First-principles data

NaO₂Tb (I4₁/amd) by r2SCAN shifted to the HSE06 gap => no(589 nm) 1.85, nc(589 nm) 1.89
Al₃GaLa₃ (C2/m) by r²SCAN => per-atom electron population of the occupied La(5d) states 2.2, La 5d-band center vs. EF (occupied states) -1.51 eV, per-atom electron population of the occupied La(4f) states 0.1, La 4f-band center vs. EF (occupied states) -1.11 eV, per-atom electron population of the occupied Ga(4s) states 1.1, Ga 4s-band center vs. EF (occupied states) -6.63 eV
HoRh2B2C (I4/mmm) by r²SCAN => interband ε2 at 0.5 eV 21, interband ε2 at 0.75 eV 24, interband ε2 at 1 eV 27, interband ε2 at 1.25 eV 22, interband ε2 at 1.5 eV 19, interband ε2 at 2 eV 18
Au₄CaYZn₂ (P4/mmm) by r²SCAN => shortest Au–Zn bond length 2.93 Å, shortest Y–Au bond length 2.93 Å, shortest Ca–Au bond length 2.94 Å